{"compound": "F6KPbRb", "space_group": "P-31c", "method": "HSE06 hybrid DFT", "theoretical minimum vertical gap between the valence and conduction bands [eV]": 5.87, "theoretical E_g (with SOC) [eV]": 5.87, "theoretical lowest direct energy gap with spin–orbit effects [eV]": 5.87}
{"compound": "Li2BaTiS4", "space_group": "I-42m", "method": "r2SCAN meta-GGA", "theoretical minimum vertical gap between the valence and conduction bands [eV]": 2.40}
{"compound": "AcAu3O12Sc4", "space_group": "Im-3", "method": "HSE06 hybrid DFT", "theoretical minimum vertical gap between the valence and conduction bands [eV]": 3.52, "theoretical E_g (with SOC) [eV]": 3.35, "theoretical lowest direct energy gap with spin–orbit effects [eV]": 3.53}
{"compound": "C15H14CoN2O4", "space_group": "P-1", "method": "HSE06 hybrid DFT", "theoretical minimum vertical gap between the valence and conduction bands [eV]": 3.06}
{"compound": "Cl6InMgNa", "space_group": "P-31c", "method": "HSE06 hybrid DFT", "theoretical minimum vertical gap between the valence and conduction bands [eV]": 5.20, "theoretical E_g (with SOC) [eV]": 5.20}
{"compound": "AlCl6KPb", "space_group": "P312", "method": "HSE06 hybrid DFT", "theoretical minimum vertical gap between the valence and conduction bands [eV]": 5.08, "theoretical E_g (with SOC) [eV]": 4.44, "theoretical lowest direct energy gap with spin–orbit effects [eV]": 4.48}
{"compound": "BaBi2MgSr", "space_group": "Cmc21", "method": "HSE06 hybrid DFT", "theoretical minimum vertical gap between the valence and conduction bands [eV]": 0.96, "theoretical E_g (with SOC) [eV]": 0.32, "theoretical lowest direct energy gap with spin–orbit effects [eV]": 0.48}
{"compound": "scheelite SrWO4", "space_group": "I41/a", "method": "GW (G0W0@r2SCAN)", "theoretical minimum vertical gap between the valence and conduction bands [eV]": 7.08, "quasiparticle renormalization factor Z at the VBM": 0.77, "Z_CBM": 0.82, "theoretical E_g (with SOC) [eV]": 7.03, "theoretical lowest direct energy gap with spin–orbit effects [eV]": 7.03}